First-principles data

Compound, System, Theory, Remark, Result
rutile-type VF2, -, rev-vdW-DF2, has imaginary modes; open d shells are described poorly without a U, "highest phonon wavenumber, LO-TO splitting not included 502 cm-1; zero-point energy 0.051 eV/atom; molar vibrational entropy at 298 K (per mole of formula units) 70.5 J/(mol K)"
aqueous [WO(C6H4O2)(OH)2(H2O)], "distorted octahedral, singlet, ligand bound by 2 phenolic O; ligand, in any protonation state: catecholate", ωB97M-V/SMD//B3LYP-D4 with no outer waters, -, Wiberg bond order from W to the ligand's phenolic O 0.67; Wiberg bond index (WBI) of the W–oxo bond 1.78; WBI(W–OH) 0.90; WBI(W–OH₂) 0.18
"substrate-free ZrO2 film with a thickness of 8 cation layers, cut parallel to the (010) plane of the polar Pca21 crystal", "polar axis along c, clean surfaces", r2SCAN+rVV10, not checked against measurements, mean d(M–O_2c) at the surface 1.99 Å; average Bader charge of 2-fold coordinated surface O -1.23 e; mean d(M–O_4c) at the surface 2.23 Å; average Bader charge of 4-fold coordinated surface O -1.38 e
"Lu-substituted Al0.83Sc0.17N in the zinc blende structure, with a Lu cation site fraction of 12.5%", "fully relaxed Al34Sc8Lu6N48 supercell, one special quasi-random structure", r2SCAN+rVV10, -, effective coordination number of Al 4.0; mean bond distance of Al to its bonded neighbours 1.913 Å; effective coordination number of Sc 4.0; mean bond distance of Sc to its bonded neighbours 2.071 Å; effective coordination number of Lu 4.0; mean bond distance of Lu to its bonded neighbours 2.145 Å
the gas-phase reaction LaCp2(SMe) → LaCp2 + SMe, -, ωB97M-V//PBE0-D3(BJ), not checked against measurements, bond dissociation energy at 298 K (as an enthalpy) 372.7 kJ mol⁻¹; ΔG_rxn at 298 K and 1 bar 330 kJ mol⁻¹; ΔG_rxn at 500 K and 1 bar 298 kJ mol⁻¹; ΔG_rxn at 700 K and 1 bar 267 kJ mol⁻¹
"SiMe3(OH) adsorbed on Ir(111), with a quarter layer of O in fcc hollows (2×2)", 0.98 intact molecules per nm², vdW-DF2, not checked against measurements, adsorption energy (negative if bound) -0.78 eV
isolated neutral W–Re diatomic system, "lowest potential curve found, separated-atom asymptote set to zero", scalar-relativistic ωB97M-V, "not checked against measurements; lacks spin-orbit coupling, which matters here", energy relative to the separated atoms at R = 1.8 Å -0.192 eV; energy relative to the separated atoms at R = 2 Å -2.298 eV
4H-SiC(11-20) with all other sites capped by H, "reaction C2H2(g) → C2H2* (addition to dangling bonds; one C atom bonds to the bare site) at a bare Si atom, with an H-terminated C neighbour, 1.07 nm² supercell", r2SCAN+rVV10, the saddle covers only part of the step; the saddle may be that of another motion, Bader charge of the reacting Si atom at the transition state 2.21 e; Bader charge of the reacting C atom at the transition state -0.20 e
clean W(110) surface, "(ethylcyclopentadienyl)(pyrrolyl)ruthenium adsorbed, lateral cell area: 1.13 nm²", r2SCAN+rVV10, crowded by its periodic images; the adsorbed molecule has a nearly broken bond, shortest distance from the molecule's Ru to the surface's W 2.59 Å; shortest distance from the molecule's N to the surface's W 2.07 Å; shortest distance from the molecule's C to the surface's W 2.31 Å; Δd_max(Ru–C)/d0 upon adsorption 101 %; net Bader charge on the adsorbed molecule -1.49 e
gas-phase dissociation MoMeCl4⁻ → MoCl4 + CH3⁻, -, ωB97M-V//ωB97X-D3(BJ), not checked against measurements, reaction energy for dissociation at 0 K 4.74 eV
"substrate-free Hf0.5Zr0.5O2 film with a thickness of 8 cation layers, cut parallel to the (110) plane of the polar Pca21 crystal", "clean slab, biaxial strain of -3%, polar axis along c, alternating Hf/Zr layers", r2SCAN+rVV10, not checked against measurements; it may have no barrier to the lower form; only metastable, "cation interlayer distance d_1,2, counted from the surface and averaged over the two sides of the slab 1.399 Å; cation interlayer distance d_2,3, counted from the surface and averaged over the two sides of the slab 2.206 Å; cation interlayer distance d_3,4, counted from the surface and averaged over the two sides of the slab 1.576 Å; cation interlayer distance d_4,5, counted from the surface and averaged over the two sides of the slab 2.114 Å"
"Al-doped ferroelectric HfO2 (Pca21, 6.25% cation substitution, 1.56% of O sites vacant for charge compensation) with dopants filling adjacent (001) cation planes one after another", "polarization flipped uniformly in a stress-free Hf30Al2O63 cell, Pbcm route with oxygen moving to the other side of the cation planes", HSE06 on r2SCAN+rVV10 geometries, not checked against measurements, "energy barrier to polarisation reversal, ΔEb 165.3 meV per formula unit"